Calculated properties

## VMn (Pm-3m), (110) surface, 4.0 Å film
LDA results
remark: doubtful
mean nearest-neighbour (NN) spacing: 2.267 Å
separation of the film's two opposite outermost atomic planes: 1.902 Å
closest atom–atom distance: 2.267 Å

## Ge4Te3Se, sheet
PBE results
valence band maximum below the vacuum level: 4.29 eV

## Ge3N8Si3 (Pm)
PBE results
unit-cell edge length a: 7.879 Å
unit cell dimension b: 3.016 Å
lattice constant c: 7.885 Å

## InBr3 (C2/m), sheet, 2 layers
HSE06@PBE results
theoretical band gap E_g: 3.81 eV

## Ta2O5 (Cmmm), (010) surface, 6.6 Å film
optB88-vdW results
electron affinity χ: 3.89 eV
measured: Ta2O5 (phase not stated): electron affinity = 3.3 eV

## MoAsBr, Se substituting for Br in a sheet, 1 in 12
HSEsol results
theoretical largest E_g near the Fermi energy: 0.856 eV
theoretical highest occupied to lowest unoccupied eigenvalue gap: 0.502 eV
maximum local spin moment: 0.144 Bohr magnetons

## TlVO3 (thallium metavanadate) (Pbcm), (010) surface, 11.0 Å thick film
PET-MAD-S 1.6 (machine-learned potential) results
surface energy: 0.27 J/m^2

## Si5Sn (Imm2), (010) surface, hydrogen-terminated film, 17.8 Å thick
LAK results
remark: doubtful: it includes the strain energy of another functional's geometry
surface formation energy with respect to the bulk and H2 molecules: 0.054 J/m^2